According to BEEF-vdW, Ti2MnIn (space group Cmmm) has a mean atomic volume of 16.3 Å3/atom.
At the SG4 level, In$_{3}$GaP$_{2}$Sb$_{2}$ (space group Cm, No. 8) (at 3 gigapascals) shows a mean atomic volume of 26.7 Å3/atom.
At the GGA-PBEsol level, Ta5MoN6 (space group P-6) shows a mean atomic volume of 11.1 Å3/atom.
At the GFN1-xTB (tight binding) level, Si$_{2}$Ge$_{3}$ (space group R-3m, No. 166) shows a mean atomic volume of 23.3 Å3/atom.
According to GGA-PBEsol, Cu10InSn (space group C2/m) (-1.6% biaxial strain in the (010) plane) has a mean atomic volume of 12.8 Å3/atom.
According to PET-OMat-S (machine-learned potential), Ru$_{4}$SnN$_{2}$O (space group P-6m2, No. 187) has a mean atomic volume of 12.3 Å3/atom.
At the r²SCAN level, TiTa$_{4}$Mo (space group P-1, No. 2) shows a mean atomic volume of 17.4 Å3/atom.
According to GGA-PBEsol, ZrAgGa$_{2}$ (space group P4/mmm, No. 123) (at 3 gigapascals) has a mean atomic volume of 16.7 Å3/atom.
According to r2SCAN+D4, Rb2LuInI6 (space group Fm-3m) has a mean atomic volume of 48.1 Å3/atom.
At the HSE level, TaRu$_{5}$Si$_{4}$ (space group P4/mmm, No. 123) (at 2 gigapascals) shows a mean atomic volume of 12.7 Å3/atom.
According to r2SCAN+D3(BJ)-ATM, CsIF6 (space group R-3) has a mean atomic volume of 18.5 Å3/atom.
According to r²SCAN, Ti$_{2}$VAl$_{2}$ (space group Amm2, No. 38) has a mean atomic volume of 15.4 Å3/atom.